Simulation summary

rev-vdW-DF2 gives SiH2I2 on clean RuAl(110) (molecular adsorption, coverage 1.00 nm⁻²) (remark: at best metastable, as a reacted form is lower in r2SCAN+rVV10) a shortest bond from adsorbate I to surface Ru of 2.71 Å.